DFT results

rSCAN predicts that GeSiN2O [Cm] (+1.5% biaxial strain in the (001) plane) has a calculated minimum vertical band gap of 4.197 eV.